Computed values

We ran r2SCAN meta-GGA on an O atom (neighbours Ga at 1.82 Å (which has 4 O), Zn at 1.95 Å (4 O), In at 2.09 Å (3 O); 2.6 Å from the defect) at an O vacancy (charge 0; the missing O was bonded to 1 In and 3 Zn; nearest metals In at 1.4 Å, Zn at 1.7 Å, Zn at 2.1 Å, Zn at 2.4 Å and Ga at 3.7 Å) in InGaZnO4 (amorphous, quench rate = 270 K/ps) (remark: not checked against measurements; a learned potential made the glass; with the core hole its sign may differ) and found that its initial-state O 1s binding-energy shift (relative to its element's mean in the defect-free film) is 0.22 eV and its initial-state O 1s binding-energy shift (relative to the same atom without the defect) is 0.50 eV.